DFT results

amorphous InGaZnO₄ quenched at 270 K/ps, O atom (of a hydroxyl; neighbours Zn at 1.95 Å (which has 4 O), Zn at 2.24 Å (5 O), In at 2.25 Å (6 O); H at 0.967 Å; 0.97 Å from the defect) at interstitial H (charge -1; as a hydroxyl; nearest metals Zn at 2.4 Å, Zn at 2.4 Å, In at 2.5 Å, Ga at 2.6 Å and In at 2.6 Å) by r²SCAN (remark: such values missed their lab check; a learned potential made the glass; metals trap two of the electrons, and in HSE06 such forms are almost never as stable as charge +1) => ¹⁷O NMR quadrupolar coupling parameter C_Q -6.27 MHz, EFG asymmetry parameter η 0.29